{"compound": "Ga4 Pt1 Rh3 Sr2", "space_group": "P-4m2, tetragonal", "method": "r2SCAN", "interband contribution to ε2 at 3 eV": 9.5, "interband contribution to ε2 at 5 eV": 3.6}
{"compound": "Ga4 In1 Mg5", "space_group": "P4/mmm, tetragonal", "method": "r2SCAN", "interband contribution to ε2 at 0.5 eV": 100, "interband contribution to ε2 at 0.75 eV": 42, "interband contribution to ε2 at 1 eV": 14, "interband contribution to ε2 at 1.25 eV": 6.3, "interband contribution to ε2 at 1.5 eV": 3.8, "interband contribution to ε2 at 2 eV": 2.0}
{"compound": "Al3 La1 Pd1", "space_group": "I-4m2, tetragonal", "method": "r2SCAN", "interband contribution to ε2 at 0.5 eV": 53, "interband contribution to ε2 at 0.75 eV": 41, "interband contribution to ε2 at 1 eV": 21, "interband contribution to ε2 at 1.25 eV": 18, "interband contribution to ε2 at 1.5 eV": 17, "interband contribution to ε2 at 2 eV": 17}
{"compound": "V3WMo3", "space_group": "P21/m", "method": "r2SCAN", "interband contribution to ε2 at 0.5 eV": 99, "interband contribution to ε2 at 0.75 eV": 54, "interband contribution to ε2 at 1 eV": 41, "interband contribution to ε2 at 1.25 eV": 38, "interband contribution to ε2 at 1.5 eV": 33, "interband contribution to ε2 at 2 eV": 27}
{"compound": "SrZrPt2", "space_group": "P4/mmm", "method": "r2SCAN", "interband contribution to ε2 at 3 eV": 8.5, "interband contribution to ε2 at 5 eV": 11}
{"compound": "C1 In2 N1 Y4", "space_group": "P-3m1, trigonal", "method": "r2SCAN", "interband contribution to ε2 at 0.5 eV": 43, "interband contribution to ε2 at 0.75 eV": 19, "interband contribution to ε2 at 1 eV": 20, "interband contribution to ε2 at 1.25 eV": 16, "interband contribution to ε2 at 1.5 eV": 13, "interband contribution to ε2 at 2 eV": 10}
{"compound": "Sr5Zn4In", "space_group": "P4/mmm", "method": "r2SCAN", "interband contribution to ε2 at 0.5 eV": 61, "interband contribution to ε2 at 0.75 eV": 38, "interband contribution to ε2 at 1 eV": 17, "interband contribution to ε2 at 1.25 eV": 11, "interband contribution to ε2 at 1.5 eV": 11, "interband contribution to ε2 at 2 eV": 12}
{"compound": "CaYPtGa", "space_group": "Amm2", "method": "r2SCAN", "interband contribution to ε2 at 0.5 eV": 51, "interband contribution to ε2 at 0.75 eV": 52, "interband contribution to ε2 at 1 eV": 41, "interband contribution to ε2 at 1.25 eV": 35, "interband contribution to ε2 at 1.5 eV": 29, "interband contribution to ε2 at 2 eV": 12}